Computed values

With r²SCAN+rVV10, we obtain for AuSn$_{4}$ (010) (Ccce) on a Zr$_{2}$Si (001) (I4/mcm) substrate a separation work of 3.07 J m-2, a shortest nearest-neighbor distance across the interface of 2.97 Å and a work function difference (AuSn$_{4}$ minus Zr$_{2}$Si) of 0.31 eV.

Calculations on CsO (011) (Immm) on a SiGe (110) (F-43m) substrate with r²SCAN+rVV10 yield a separation work of 0.44 J m-2, a shortest nearest-neighbor distance across the interface of 3.76 Å and an interfacial dipole shift of -3.30 eV.